crystal  symmetry  system  method  result
hexagonal lanthanum oxide  P-3m1  Ge incorporated on the La sublattice paired with a vacancy on the O sublattice  PBE0  (1+/3+) defect level above the top of the valence band 3.25 eV; (1−/1+) defect level above the top of the valence band 4.48 eV; (3−/1−) defect level above the top of the valence band 4.69 eV
aragonite calcium carbonate  -  H in an interstitial position  r2SCAN with HSE06 band edges  (1−/1+) defect level above the top of the valence band 3.63 eV; (1−/1+) defect level below the bottom of the conduction band 2.58 eV